DFT results

With HSE06, we obtain for ordered PbS<sub>0.4</sub>Se<sub>0.6</sub>(010) surface [Immm, orthorhombic] (12.1 Å thin film) an ionization potential (IP) of 4.8 eV.
Calculations on Fr<sub>5</sub>HF<sub>4</sub>(001) surface [I4/m, tetragonal] (12.3 Å thin film) with PBEsol yield an ionization potential (IP) of 3.2 eV.